Simulation summary

compound, system, functional, remark, segregation energy from the sixth atomic layer to an adatom's place (negative if favourable) [eV], "E_seg(6→2), negative = favourable [eV]", energy of the atom in the fourth layer relative to the sixth layer [eV]
2×2 Al adatom structure of clean AlN(000-1), "neutral Ga atom on Al's site, 1.00 nm² cell", RPBE//r²SCAN+rVV10, r2SCAN+rVV10 missed its lab check, -0.54, -0.14, -0.01